DFT results

We ran transition-state theory on RPBE//r2SCAN+rVV10 on the reaction O-SiH2(NHtBu)* + H2O2 → O-SiH(NHtBu)(OH)* + H2O (oxidant's insertion; following O-H* + SiH2(NHtBu)2 → O-SiH2(NHtBu)* + tBuNH2; the grafted Si is bonded to one O of the surface) on hydroxylated α-cristobalite SiO2(101) (single silanols, 4.9 OH/nm²) (1.63 nm² cell) (remark: not checked against measurements) and found that its log10(k/s⁻¹) from the adsorbed state at 300 °C is 2.2 and its log10(k/s⁻¹) from the adsorbed state at 400 °C is 3.6. When the etch step (*N)Si(OH)3 + H2O(g) + H2O(g) → *NH + H2O(g) + Si(OH)4(g) (H2O breaking the last Si-N back bond, with a second H2O as the proton's relay; once the site has reacted with 2 H2O) on amorphous Si3N4 functionalized with NH2 (4.3/nm²) and NH (4.3/nm²) (at the Si that starts bonded to O at 1.62, O at 1.64, O at 1.64 and N at 1.75 Å, whose 1.75 Å bond breaks, 1.16 nm² cell) is calculated with transition-state theory on RPBE//r2SCAN+rVV10 (remark: r2SCAN+rVV10 missed its lab check on barriers; a higher saddle may lie on the way; a lower path may exist; its edge-sharing tetrahedra may be unusually reactive; one patch of a glass that a learned potential made; one site of one small amorphous model; the surface is metastable, as it has a lower form), the log10(k/s⁻¹) for barrier crossing from the adsorbed state at 25 °C is -32.8, the log10(k/s⁻¹) for barrier crossing from the adsorbed state at 250 °C is -14.1 and the log10(k/s⁻¹) for barrier crossing from the adsorbed state at 600 °C is -4.2. When the reaction O-H* + Sb(OEt)3 → O-Sb(OEt)2* + EtOH (first ligand exchange) on hydroxylated monoclinic HfO2(-111), with 2.3 terminal OH and 2.3 bridging OH per nm² (1.31 nm² cell) is calculated with transition-state theory on HSE06-D3(BJ)//r2SCAN+rVV10 (remark: r2SCAN+rVV10 missed its lab check on barriers; crowded by its periodic images; other bonds change too; the products lie above the transition state; the saddle may be that of another motion), the log10(k/s⁻¹) from the adsorbed state at 100 °C is 5.9, the log10(k/s⁻¹) from the adsorbed state at 200 °C is 7.5, the log10(k/s⁻¹) from the adsorbed state at 300 °C is 8.6 and the log10(k/s⁻¹) from the adsorbed state at 400 °C is 9.4. We ran transition-state theory on HSE06-D3(BJ)//r2SCAN+rVV10 on the reaction ZnEt2 → ZnEt* + Et* (dissociative adsorption) on bare rutile TiO2(110) (1.15 nm² cell) (remark: r2SCAN+rVV10 missed its lab check on barriers; sensitive to the slab's thickness) and found that its log10(k/s⁻¹) from the adsorbed state at 100 °C is 9.4, its log10(k/s⁻¹) from the adsorbed state at 200 °C is 10.0, its log10(k/s⁻¹) from the adsorbed state at 300 °C is 10.5 and its log10(k/s⁻¹) from the adsorbed state at 400 °C is 10.8.